DFT results

A surface Al atom (bonded to 3 O, and to C of the adsorbate; 0.2 Å below the adsorbate-free surface's top heavy atom) beside reacted GaMe3 (split into C2H6Ga (on O) and CH3 (on Al)) on bare a-Al₂O₃ surface (surface coverage 0.90 nm⁻²) was studied in HSE06 ΔSCF on r2SCAN+rVV10 geometries (remark: its lab check passed, but had no case like this; one small patch, and a learned potential made the glass; other products may be lower), where its Al 2p3/2 relative binding energy (substrate line set to zero) equals -1.01 eV.